Computed values

With r2SCAN, we obtain for an O atom (bonded to 3 In and 1 Zn; 3.80 Å from the defect) at an O vacancy holding one H (charge -1; as H on metal; the missing O was bonded to 4 In; nearest metals In at 1.9 Å, In at 2.0 Å, In at 2.5 Å, In at 2.7 Å and Ga at 3.6 Å) in InGaZnO$_4$ (amorphous, low density, 5.53 g/cm³) (remark: such values missed their lab check; a learned potential made the glass; metals trap two of the electrons, and in HSE06 such forms are almost never as stable as charge +1; includes a lasting rearrangement of the glass) a ¹⁷O quadrupolar coupling constant C_Q of -1.38 MHz and a quadrupolar asymmetry parameter η$_Q$ of 0.74.

With HSE06 on r2SCAN geometries, we obtain for an O atom (bonded to 1 Ga and 3 Zn; 2.99 Å from the defect) at interstitial H (charge +1; as a hydroxyl; nearest metals Ga at 2.4 Å, Ga at 2.6 Å, Zn at 2.6 Å, Zn at 2.6 Å and Zn at 2.6 Å) in amorphous Ga-Zn oxide (Ga:Zn = 1:1) (remark: such values missed their lab check; a learned potential made the glass; includes a lasting rearrangement of the glass) a ¹⁷O quadrupolar coupling constant C_Q of 3.53 MHz.

Calculations on an O atom (bonded to 2 In, 1 Ga and 1 Zn; 2.55 Å from the defect) at an O vacancy (charge +2; the missing O was bonded to 3 In and 1 Zn; nearest metals In at 2.4 Å, In at 2.5 Å, Zn at 2.7 Å, In at 2.9 Å and Zn at 3.1 Å) in amorphous In-Ga-Zn oxide (In:Ga:Zn = 5:1:6) with LAK on r2SCAN geometries (remark: such values missed their lab check; a learned potential made the glass) yield a ¹⁷O quadrupolar coupling constant C_Q of -2.29 MHz.

With LAK on r2SCAN geometries, we obtain for an O atom (bonded to 1 In and 3 Zn; 3.47 Å from the defect) at interstitial H (charge -1; as a hydroxyl; nearest metals Zn at 2.2 Å, In at 2.6 Å, Zn at 2.9 Å, In at 3.1 Å and In at 3.1 Å) in amorphous In-Zn mixed oxide with a molar In-to-Zn ratio of 2:1 (remark: such values missed their lab check; a learned potential made the glass; the structure isn't a minimum in HSE06; it may ionize in a larger cell; metals trap two of the electrons, and in HSE06 such forms are almost never as stable as charge +1; includes a lasting rearrangement of the glass) a ¹⁷O quadrupolar coupling constant C_Q of -1.02 MHz.

Calculations on an O atom (bonded to 3 Ga; 2.59 Å from the defect) at an O vacancy holding two H (charge +2; as one H on metal and a hydroxyl; the missing O was bonded to 2 Ga and 1 Zn; nearest metals Ga at 1.9 Å, Ga at 2.0 Å, Zn at 2.9 Å, Ga at 3.3 Å and Ga at 3.3 Å) in non-crystalline In–Ga–Zn oxide with [In]:[Ga]:[Zn] = 1:3:2 with r2SCAN (remark: such values missed their lab check; a learned potential made the glass) yield a ¹⁷O quadrupolar coupling constant C_Q of 5.03 MHz and a quadrupolar asymmetry parameter η$_Q$ of 0.41.

Calculations on an O atom (bonded to 2 In and 2 Zn; 2.55 Å from the defect) at an O vacancy holding one H (charge -1; as H on metal; the missing O was bonded to 3 In and 1 Zn; nearest metals Zn at 1.7 Å, In at 2.1 Å, In at 2.4 Å, In at 2.5 Å and In at 3.5 Å) in non-crystalline In–Ga–Zn oxide with [In]:[Ga]:[Zn] = 3:1:2 with HSE06 on r2SCAN geometries (remark: such values missed their lab check; a learned potential made the glass; it may ionize in a larger cell; metals trap two of the electrons, and in HSE06 such forms are almost never as stable as charge +1) yield a ¹⁷O quadrupolar coupling constant C_Q of 3.69 MHz.

Calculations on an O atom (bonded to 3 Ga; 2.89 Å from the defect) at an O vacancy holding one H (charge -1; as H on metal; the missing O was bonded to 1 In, 2 Ga and 1 Zn; nearest metals Ga at 1.6 Å, In at 1.8 Å, Ga at 2.1 Å, Zn at 2.6 Å and Zn at 3.6 Å) in amorphous In-Ga-Zn oxide (In:Ga:Zn = 1:2:1) with HSE06 on r2SCAN geometries (remark: such values missed their lab check; a learned potential made the glass; metals trap two of the electrons, and in HSE06 such forms are almost never as stable as charge +1) yield a ¹⁷O quadrupolar coupling constant C_Q of 5.87 MHz.

With HSE06 on r2SCAN geometries, we obtain for an O atom (bonded to 4 Zn; 3.61 Å from the defect) at an O vacancy holding one H (charge +1; as H on metal; the missing O was bonded to 1 In and 4 Zn; nearest metals Zn at 1.8 Å, Zn at 2.2 Å, In at 2.2 Å, Zn at 2.6 Å and Zn at 2.7 Å) in amorphous In-Zn mixed oxide with a molar In-to-Zn ratio of 1:5 (remark: such values missed their lab check; a learned potential made the glass) a ¹⁷O quadrupolar coupling constant C_Q of 3.31 MHz.

Calculations on an O atom (bonded to 1 In and 4 Zn at 1.98 to 2.45 Å) in amorphous In-Zn oxide (In:Zn = 1:3) (defect-free, quenched sample 2) with r2SCAN with semicore states (remark: such values missed their lab check; a learned potential made the glass) yield a ¹⁷O quadrupolar coupling constant C_Q of 3.35 MHz.

Calculations on an O atom (bonded to 1 In and 2 Ga; 1.50 Å from the defect) at interstitial H (charge +1; as a hydroxyl; nearest metals Ga at 2.4 Å, Ga at 2.5 Å, In at 2.5 Å, In at 2.6 Å and Ga at 3.1 Å) in amorphous In-Ga oxide (In:Ga = 1:1) with r2SCAN (remark: such values missed their lab check; a learned potential made the glass) yield a ¹⁷O quadrupolar coupling constant C_Q of 3.18 MHz and a quadrupolar asymmetry parameter η$_Q$ of 0.52.

Calculations on an O atom (bonded to 2 In and 2 Zn; 2.83 Å from the defect) at interstitial H (charge +1; as a hydroxyl; nearest metals Zn at 2.5 Å, Zn at 2.6 Å, In at 2.6 Å, In at 2.6 Å and Zn at 2.8 Å) in amorphous In-Zn mixed oxide with a molar In-to-Zn ratio of 1:2 with HSE06 on r2SCAN geometries (remark: such values missed their lab check; a learned potential made the glass) yield a ¹⁷O quadrupolar coupling constant C_Q of 1.72 MHz.

With HSE06 on r2SCAN geometries, we obtain for an O atom (bonded to 1 In, 1 Ga and 2 Zn; 3.33 Å from the defect) at an O vacancy holding two H (charge 0; as two H on metals; the missing O was bonded to 3 Ga; nearest metals Ga at 1.8 Å, Ga at 2.0 Å, Ga at 2.4 Å, Ga at 2.8 Å and Zn at 3.2 Å) in non-crystalline In–Ga–Zn oxide with [In]:[Ga]:[Zn] = 1:4:1 (remark: such values missed their lab check; a learned potential made the glass) a ¹⁷O quadrupolar coupling constant C_Q of -3.07 MHz.

Calculations on an O atom (bonded to 1 In and 2 Zn; 3.35 Å from the defect) at an O vacancy (charge +2; the missing O was bonded to 1 In, 1 Ga and 1 Zn; nearest metals In at 2.3 Å, Zn at 2.5 Å, Ga at 2.7 Å, In at 3.4 Å and In at 3.5 Å) in non-crystalline In–Ga–Zn oxide with [In]:[Ga]:[Zn] = 1:1:4 with LAK on r2SCAN geometries (remark: such values missed their lab check; a learned potential made the glass; the sign means little, as η is near 1) yield a ¹⁷O quadrupolar coupling constant C_Q of 3.21 MHz.

Calculations on an O atom (bonded to 1 In and 3 Zn; 3.94 Å from the defect) at interstitial H (charge -1; as a hydroxyl; nearest metals Zn at 2.3 Å, In at 2.5 Å, In at 2.8 Å, Zn at 2.8 Å and Ga at 3.1 Å) in non-crystalline In–Ga–Zn oxide with [In]:[Ga]:[Zn] = 1:1:2 with LAK on r2SCAN geometries (remark: such values missed their lab check; a learned potential made the glass; it may ionize in a larger cell; metals trap two of the electrons, and in HSE06 such forms are almost never as stable as charge +1; includes a lasting rearrangement of the glass) yield a ¹⁷O quadrupolar coupling constant C_Q of -2.80 MHz.

Calculations on an O atom (bonded to 3 Ga; 2.98 Å from the defect) at interstitial H (charge -1; as H on metal; nearest metals Zn at 1.6 Å, Zn at 1.7 Å, Zn at 2.9 Å, Ga at 3.0 Å and Zn at 3.2 Å) in amorphous Ga-Zn mixed oxide with a molar Ga-to-Zn ratio of 1:2 with HSE06 on r2SCAN geometries (remark: such values missed their lab check; a learned potential made the glass; usually not the lowest form at this charge) yield a ¹⁷O quadrupolar coupling constant C_Q of 6.24 MHz.

With HSE06 on r2SCAN geometries, we obtain for an O atom (bonded to 2 In and 1 Ga; 2.56 Å from the defect) at an O vacancy holding one H (charge +1; as H on metal; the missing O was bonded to 1 In and 2 Ga; nearest metals Ga at 2.1 Å, Ga at 2.5 Å, In at 3.1 Å, Ga at 3.2 Å and Ga at 3.6 Å) in amorphous In-Ga oxide (In:Ga = 2:1) (remark: such values missed their lab check; a learned potential made the glass) a ¹⁷O quadrupolar coupling constant C_Q of 4.98 MHz.

With r2SCAN, we obtain for an O atom (bonded to 3 In; to 4 In without the defect; 2.85 Å from the defect) at an O vacancy (charge +2; the missing O was bonded to 2 In and 2 Zn; nearest metals Zn at 1.8 Å, In at 2.3 Å, Zn at 2.9 Å, In at 2.9 Å and Zn at 3.2 Å) in non-crystalline In–Ga–Zn oxide with [In]:[Ga]:[Zn] = 2:1:2 (remark: such values missed their lab check; a learned potential made the glass; the sign means little, as η is near 1) a ¹⁷O quadrupolar coupling constant C_Q of -4.71 MHz and a quadrupolar asymmetry parameter η$_Q$ of 0.92.

With LAK on r2SCAN geometries, we obtain for an O atom (neighbours Ga at 1.87 Å (which has 4 O), Ga at 1.88 Å (4 O), Zn at 2.07 Å (4 O); 3.44 Å from the defect) at interstitial H (charge -1; as H on metal; nearest metals Zn at 1.6 Å, Ga at 2.4 Å, Zn at 2.8 Å, Zn at 2.9 Å and Zn at 3.0 Å) in non-crystalline In–Ga–Zn oxide with [In]:[Ga]:[Zn] = 1:3:6 (remark: such values missed their lab check; a learned potential made the glass; usually not the lowest form at this charge) a ¹⁷O quadrupolar coupling constant C_Q of 3.43 MHz and a quadrupolar asymmetry parameter η$_Q$ of 0.49.

Calculations on an O atom (bonded to 1 In and 2 Ga; to 2 In and 2 Ga without the defect; 3.33 Å from the defect) at interstitial H (charge -1; as a hydroxyl; nearest metals In at 2.6 Å, In at 2.8 Å, Ga at 2.9 Å, Ga at 3.0 Å and Ga at 3.4 Å) in amorphous In-Ga mixed oxide with a molar In-to-Ga ratio of 1:2 with HSE06 on r2SCAN geometries (remark: such values missed their lab check; a learned potential made the glass; metals trap two of the electrons, and in HSE06 such forms are almost never as stable as charge +1; the sign means little, as η is near 1) yield a ¹⁷O quadrupolar coupling constant C_Q of 3.96 MHz.

With LAK on r2SCAN geometries, we obtain for an O atom (bonded to 1 In, 1 Ga and 1 Zn; 2.97 Å from the defect) at interstitial H (charge -1; as H on metal; nearest metals In at 1.9 Å, In at 2.1 Å, In at 3.0 Å, Zn at 3.3 Å and Ga at 3.6 Å) in non-crystalline In–Ga–Zn oxide with [In]:[Ga]:[Zn] = 4:2:3 (remark: such values missed their lab check; a learned potential made the glass; usually not the lowest form at this charge; the sign means little, as η is near 1) a ¹⁷O quadrupolar coupling constant C_Q of 4.35 MHz.

Calculations on an O atom (bonded to 3 Ga at 1.82 to 1.93 Å) in glassy Ga$_2$O$_3$ (quenched, defect-free, sample ID 4) with HSE06 on r2SCAN geometries (remark: such values missed their lab check; a learned potential made the glass) yield a ¹⁷O quadrupolar coupling constant C_Q of 4.10 MHz.

With r2SCAN, we obtain for an O atom (bonded to 3 Zn at 1.86 to 1.90 Å) in amorphous Ga-Zn mixed oxide with a molar Ga-to-Zn ratio of 1:5 (quenched, defect-free, sample ID 2) (remark: such values missed their lab check; a learned potential made the glass) a ¹⁷O quadrupolar coupling constant C_Q of 4.31 MHz and a quadrupolar asymmetry parameter η$_Q$ of 0.58.

With LAK on r2SCAN geometries, we obtain for an O atom (bonded to 4 In at 2.15 to 2.60 Å) in glassy In$_2$O$_3$ (quenched, defect-free, sample ID 1) (remark: such values missed their lab check; a learned potential made the glass) a ¹⁷O quadrupolar coupling constant C_Q of 3.13 MHz.

Calculations on an O atom (bonded to 4 In; 3.02 Å from the defect) (the higher in coupling of 2 such) at an O vacancy (charge +2; the missing O was bonded to 4 In; nearest metals In at 2.1 Å, In at 2.3 Å, In at 2.7 Å, In at 2.9 Å and In at 3.2 Å) in non-crystalline In–Ga–Zn oxide with [In]:[Ga]:[Zn] = 10:1:1 with HSE06 on r2SCAN geometries (remark: such values missed their lab check; a learned potential made the glass) yield a ¹⁷O quadrupolar coupling constant C_Q of 3.54 MHz.